orthorhombic CaTl₂O₄ (space group Cmcm, no. 63), indium atom occupying a thallium lattice site, 1 of 12 replaced
functional: r²SCAN+rVV10
substitution energy: -2.60 eV

γ-MoC (space group P-6m2), Pd substituting for Mo, 1 in 18
functional: PET-MAD-S 1.6 (machine-learned potential)
substitution energy: 3.26 eV

rhombohedral HfTaC₂ (space group R3̄m, no. 166), niobium atom occupying a tantalum lattice site, 1 of 7 replaced
functional: r²SCAN
substitution energy: 0.13 eV

α-molybdenum diboride, antimony atom occupying a molybdenum lattice site, 1 of 18 replaced
functional: LDA
remark: doubtful: it includes the strain energy of another functional's geometry
substitution energy: 6.24 eV

orthorhombic In₂AlBSb₄ (space group Pmm2, no. 25), gallium atom occupying a boron lattice site, 1 of 4 replaced
functional: PET-OMat-S+D3(BJ) (machine-learned potential)
substitution energy: -1.94 eV

monoclinic Pd₅Au₂Te (space group C2/m, no. 12), copper atom occupying a palladium lattice site (next to 8 Pd and 4 Te), 1 of 20 replaced
functional: MACE-MPA-0 (machine-learned potential)
substitution energy: 0.00 eV

tetradymite-type Sb₂SeTe₂, silver atom occupying an antimony lattice site, 1 of 14 replaced
functional: PBEsol+D3
remark: doubtful: it includes the strain energy of another functional's geometry
substitution energy: 1.05 eV

trigonal KLiPdCl₆ (space group P312, no. 149), fluorine atom occupying a chlorine lattice site, 1 of 36 replaced
functional: r²SCAN+rVV10
substitution energy: -1.48 eV

trigonal In₂BNP₂ (space group P3m1, no. 156), silicon atom occupying a boron lattice site, 1 of 4 replaced
functional: optB88-vdW
remark: doubtful: it includes the strain energy of another functional's geometry
substitution energy: -0.40 eV

cubic ScMnFe₄ (space group F4̄3m, no. 216), aluminum atom occupying an iron lattice site, 1 of 16 replaced
functional: BEEF-vdW
remark: doubtful: it includes the strain energy of another functional's geometry
substitution energy: -0.65 eV

tetragonal Ag₂GaAlSe₄ (space group I4̄, no. 82), tin atom occupying an aluminum lattice site, 1 of 4 replaced
functional: PET-OMat-S (machine-learned potential)
substitution energy: 1.79 eV

monoclinic CaYAgS₃ (space group C2/m, no. 12), chlorine atom occupying a sulfur lattice site (next to 4 Ag and 2 Y), 1 of 18 replaced
functional: GGA-PBEsol
remark: doubtful: it relaxed to a cell whose proportions differ from the given one's by over 8%
substitution energy: 0.29 eV